Computed values

Task: estimate the DFT (PBEsol) result for orthorhombic TiHf₂NbO₈ (space group Cmmm).
Answer: density of states within about 0.4 eV of the Fermi level 0.444 states/eV per atom, spin polarisation near the Fermi level 38.59 %, shear modulus (Hill average) 96.88 GPa, Young's modulus (Hill average) 253.2 GPa, largest spin moment on one atom 0.357 μB and Poisson's ratio (Hill average) 0.307

Q: What does r2SCAN meta-GGA give for an Al(Sn) center in hexagonal MgLaSn (space group P6₃/mmc) (sublattice concentration 1/12)?
A: The density of states within about 0.4 eV of the Fermi level is 0.311 states/eV per atom.

Q: What does HSE06 hybrid DFT give for Zn substituting for Ag in AgGa2Al5 (space group C2/m) (1 in 4)?
A: The density of states within about 0.4 eV of the Fermi level is 0.303 states/eV per atom.

Task: estimate the HSE06 hybrid DFT result for Hg substituting for Ag in Ag3AsO4 (space group P-43n) (16.7% Hg).
Answer: density of states within about 0.4 eV of the Fermi level 0.104 states/eV per atom